{"compound": "FeSbTe", "space_group": "P21/c", "system": "+2.25% uniaxial strain along [100]", "method": "MS2", "calculated minimum direct band gap [eV]": 0.570}
{"compound": "C₁₄H₄S₁₂", "space_group": "P-1", "system": "+2.4% biaxial strain in the (010) plane, other dimensions held", "method": "r2SCAN+D3(BJ)", "calculated minimum direct band gap [eV]": 1.286}